With PET-OMat-S (machine-learned potential), we obtain for V substituting for Mo (next to 1 S, 2 Se and 3 Te) in Mo3S2SeTe3 (Cm) (1 in 15) (remark: doubtful: it includes the strain energy of another functional's geometry) a substitution energy of -0.2 eV.

With MACE-MPA-0+D3(BJ) (machine-learned potential), we obtain for the Bi_P defect in tetragonal TaP (I4₁md) (1 out of 18) a substitution energy of 4.2 eV.